First-principles data

- Cu4FeS4 (I-42m): HSE06 largest spin moment on one atom 3.524 μB
- Cl4GeMn (C2/m), free-standing 2D crystal, layer count 2: rVV10 largest spin moment on one atom 4.484 μB
- delafossite AgInO2 (R-3m), Ta substituting for Ag, 1 in 7: HSE06 (remark: doubtful: differences from other cells or methods may come from unequal k-meshes, smearings or other settings) largest spin moment on one atom 0.716 μB
- V2CdBr6 (C2/m), sheet, 1 layer: r2SCAN+D3(BJ) (remark: not the ground state) largest spin moment on one atom 2.709 μB
- bismuth selenobromide, point defect Bi_Br^0 in a sheet, periodic cell with 36 atoms: sX-LDA (remark: doubtful: differences from other cells or methods may come from unequal k-meshes, smearings or other settings) largest spin moment on one atom 0.794 μB
- BCrF6Tl (P1): HSE06 largest spin moment on one atom 3.697 μB, median energy of the optical transitions 12.25 eV
- alpha-quartz GeO2 (P3121), Mo substituting for Ge, 1 in 9: PBEsol (remark: doubtful: differences from other cells or methods may come from unequal k-meshes, smearings or other settings) largest spin moment on one atom 0.992 μB
- LaMoO4 (I41/amd): HSE06 largest spin moment on one atom 0.525 μB
- F6OsRb2 (110) (Fm-3m), 12.2 Å slab: r2SCAN+D3(BJ)-ATM largest spin moment on one atom 1.192 μB
- Cu2RbS4V (Ama2), point defect P_S (next to 2 Cu and 1 V), 1 of 16 replaced: M08-HX (remark: doubtful: the result may have an error that comes from the set-up or the analysis) largest spin moment on one atom 0.343 μB
- CsFeF4 (Pbcm): PBEsol+U (remark: not the ground state) largest spin moment on one atom 4.521 μB
- CoI2O6 (001) (P21), 9.3 Å slab: LDA+U largest spin moment on one atom 2.672 μB
- K2VBr6 (C2/m), (001) surface, 5.9 Å film: r2SCAN largest spin moment on one atom 1.087 μB
- 4Hb-tantalum disulfide, point defect Gd_Ta (site 2 of 2), dopant: Gd, 6.25%: HSE06+D3(BJ) largest spin moment on one atom 7.026 μB
- RaCoTeO6 (P312): HSE06 largest spin moment on one atom 1.057 μB
- AlH6Pr (11-20) (R-3m), 9.4 Å slab: HSE03 largest spin moment on one atom 1.892 μB
- Mo2O6V (001) (P42/mnm), 12.5 Å slab: HSE06 (remark: doubtful: the cell's symmetry or starting geometry may have kept it from a lower structure) largest spin moment on one atom 1.778 μB
- Mn3Rb2S4 (C2/m): PBEsol (remark: not the ground state) largest spin moment on one atom 4.230 μB
- chalcopyrite cadmium tin phosphide, point defect Ta_Sn, 1 of 8 replaced: PBEsol largest spin moment on one atom 0.400 μB
- zircon gadolinium vanadate (100), 7.2 Å slab: HSE06 largest spin moment on one atom 6.927 μB
- CuO14S2ScTe2Y (P1): B3LYP largest spin moment on one atom 0.718 μB
- BaO6Se2Sr (R-3), point defect Sb_Se, 1 of 8 replaced: r2SCAN (remark: doubtful: the result may have an error that comes from the set-up or the analysis) largest spin moment on one atom 0.156 μB
- CrMnO8Sb2 (010) (Cmmm), 9.9 Å slab: r2SCAN (remark: not the ground state) largest spin moment on one atom 3.474 μB
- CuMoO4-III (P-1), (001) surface, 17.4 Å film: r2SCAN (remark: not the ground state; doubtful: two programs disagree under PBEsol) largest spin moment on one atom 0.689 μB
- iron (111) (Fm-3m), 7.9 Å slab: LDA (remark: doubtful) largest spin moment on one atom 0.000 μB
- Br2ClHK4 (P2/m), point defect Se_Cl, 1 of 4 replaced: r2SCAN (remark: doubtful: differences from other cells or methods may come from unequal k-meshes, smearings or other settings) largest spin moment on one atom 0.791 μB
- AlCrGa2O6 (R3): LDA largest spin moment on one atom 2.970 μB
- Cr4MoS4Se8W (Cm): TASK largest spin moment on one atom 2.887 μB
- uranium nitride chloride (100) (P4/nmm), 3.8 Å slab: HISS largest spin moment on one atom 1.617 μB
- CrMnO4 (Cmcm): TM (remark: not the ground state) largest spin moment on one atom 4.095 μB
- BiF6Mo (R-3): r2SCAN largest spin moment on one atom 1.993 μB
- InNbO3, neutral In-on-Nb antisite in a sheet, 30-atom cell: HISS (remark: doubtful: differences from other cells or methods may come from unequal k-meshes, smearings or other settings) largest spin moment on one atom 0.191 μB